Calculated properties

With HSE, we obtain for an Ir dopant on a Mg site in cubic ordered Mg$_{0.75}$Cd$_{0.25}$Te (P$\bar{4}$3m, #215) (alloy with an ordered atomic arrangement) a shortest Ir–Te bond length, q = +2 of 2.53 angstrom, a magnitude of the Ir displacement from its lattice site for defect charge +2 of 0.10 angstrom, a shortest Ir–Te bond length, q = +1 of 2.59 angstrom and a magnitude of the Ir displacement from its lattice site for defect charge +1 of 0.02 angstrom.